Computed values

At the HSE06 level, the (100) surface of Ca6ZnGa in I4/mmm (10.5 Å film) (remark: doubtful) shows an average DOS within approximately ±0.2 eV of the Fermi level of 0.609 states/eV per atom.